First-principles data

rSCAN gives the Mn-Fe-Co-Ni compound MnFeCo2Ni4 (Pmm2) (remark: doubtful: it includes the strain energy of another functional's geometry) a formation energy of -0.12 eV/atom.
PBE predicts that YCo4C4 (P42/nmc) has a formation energy of 0.14 eV/atom.